1. SbPO4 in P2_1/m: r²SCAN+rVV10 crystal density 4.46 g/cm3, E_compound − E_competing phases -73 meV atom⁻¹, cohesive energy (E_coh) 5.02 eV atom⁻¹ [experiment: density 4.45 g/cm³ (X-ray density)]
2. Ni2Pd3O8 in R-3m, temperature: 300: Boltzmann equation in r²SCAN+U (remark: without scattering by spins) average lattice thermal conductivity at 300 K (r2SCAN+U) 14.5 W m-1 K-1, lattice thermal conductivity along the least conductive direction at 300 K (BTE, r2SCAN+U) 6.52 W m-1 K-1, κ_L,max/κ_L,min at 300 K from the r²SCAN+U phonon BTE 2.85
3. (11-26)-oriented Hg5Bi2 surface in R-3m: r²SCAN+D4 (remark: perhaps lowered by a distortion) surface formation energy 0.32 J/m²
4. K2SnTe5 in I4/mcm: r²SCAN magnetic moment 0.00 μB per atom